[effective-mass theory with HSE06 parameters and dopant level] 2.3×10¹³ cm⁻³ Ge-doped GaAs with +0.6% lattice strain: E_B = 25.9 meV, root-mean-square radius = 3.67 nm
[VASP (PBEsol)] Zn-doped GaP (4×10¹⁴ cm⁻³) under +0.15% strain: E_B = 55.0 meV, root-mean-square radius = 2.23 nm
[VASP (PBEsol)] mercury-doped GaAs (dopant concentration 2×10¹⁶/cm³, strain +0.6%): E_B = 23.9 meV, root-mean-square radius = 3.92 nm
[effective-mass theory with HSE06 parameters and dopant level] Si with doping density N_P = 8.5 × 10¹⁴ cm⁻³: E_B = 36.1 meV, root-mean-square radius = 3.14 nm
[VASP (PBEsol)] Si:Sb ([Sb] = 3×10¹³ cm⁻³, strain ε = −0.025%): E_B = 35.9 meV, root-mean-square radius = 3.11 nm, carrier freezeout temperature (T_fo) = 41.5 K
[effective-mass theory with HSE06 parameters and dopant level] SiC with 1×10¹⁶ cm⁻³ P at +0.6% strain: E_B = 43.3 meV, root-mean-square radius = 3.02 nm
[VASP (r²SCAN)] beryllium-doped InP (dopant concentration 1×10¹⁶/cm³, strain −0.4%): E_B = 36.8 meV, root-mean-square radius = 2.78 nm, carrier freezeout temperature (T_fo) = 94.2 K
[effective-mass theory with HSE06 parameters and dopant level] GaP doped with 1 × 10¹⁷ cm⁻³ cadmium at a strain of +0.45%: E_B = 62.8 meV, root-mean-square radius = 1.90 nm
[VASP (PBEsol)] strained Si:B (N_B = 4×10¹⁴ cm⁻³, ε = +0.5%): E_B = 33.9 meV, root-mean-square radius = 3.08 nm, carrier freezeout temperature (T_fo) = 59.9 K